First-principles data

We ran r2SCAN+rVV10 on the reaction Hf(NMe2)4 → Hf(NMe2)3* + NMe2* (Hf(NMe2)4 = tetrakis(dimethylamido)hafnium) at a full inhibitor layer of acetic acid (bound by AcOH → C2H3O* + O* + ½ H2; 3.9 per nm²) on bare (110) face of molybdenum (A = 1.54 nm² per cell) (remark: an unconfirmed saddle) and found that its reacting Hf-N distance at the transition state is 2.55 Å and its reacting N-Mo distance at the transition state is 2.29 Å.
When the reaction Hf(NEtMe)4 → Hf(NEtMe)3* + NEtMe* (Hf(NEtMe)4 = tetrakis(ethylmethylamido)hafnium) at a full inhibitor layer of bis(dimethylamino)dimethylsilane (bound by SiMe2(NMe2)2 → SiC6H17N2* + ½ H2; 1.9 per nm²), less one molecule per cell, on bare Ru(0001) (1.57 nm² cell) is calculated with r2SCAN+rVV10 (remark: an unconfirmed saddle), the reacting Hf-N distance at the transition state is 2.82 Å, the reacting Hf-Ru distance at the transition state is 3.11 Å and the reacting N-Ru distance at the transition state is 2.08 Å.